When SnMgO2 (P4mm) is calculated with PBE+D3(BJ), the density is 4.251 g/cm³, the mean distance to the nearest neighbour is 2.055 Å, the lattice constant a is 3.865 Å, the lattice constant c is 4.577 Å and the mean distance from the Mg site to its 4 nearest neighbours is 2.001 Å.